First-principles data

Within DD-RSH-CAM, the v_S defect in molybdenite (MoS2) (space group P63/mmc) (remark: The perfect crystal gains by a distortion that a defect or a carrier set off in another calculation, so it is probably unstable at 0 K, and these numbers are for the undistorted form) is found to have a (-/0) CTL above the VBM of 0.82 eV and a (-/0) CTL below the CBM of 0.57 eV.

the Na2ZnB6O11 (20-1) surface (space group C2/c) (terminated by half a layer of B, with O beneath, from the bulk band edges) was studied in HSE06, where its electron affinity equals 1.03 eV.